## Ta2RuSi2 in C2/m, (001) surface, 7.9 Å film
r²SCAN-L results
calculated band gap Eg: 0.00 eV

## Fe4Ir2GaGe in P-4m2, No. 115, Vac_Ga⁰, 32-atom supercell
DFT (PBEsol) results
DOS within ~0.4 eV of EF: 0.697 states/eV per atom
degree of spin polarisation around EF: -21.21 %
net spin magnetic moment per cell: 40.23 μ_B
largest atomic spin magnetic moment: 2.846 μ_B

## OsSi2 in Cmce
BEEF-vdW results
remark: doubtful: it includes the strain energy of another functional's geometry
formation energy: -0.40 eV per atom
observed: formation enthalpy -24.6 kcal/mol, or -0.356 eV/atom (298 K)

## CrPt in P4/mmm, No. 123, Cr_Pt⁰, 32-atom supercell
DFT (PBEsol) results
remark: not the ground state
DOS within ~0.4 eV of EF: 1.124 states/eV per atom
degree of spin polarisation around EF: 14.05 %
net spin magnetic moment per cell: 6.642 μ_B
largest atomic spin magnetic moment: 0.862 μ_B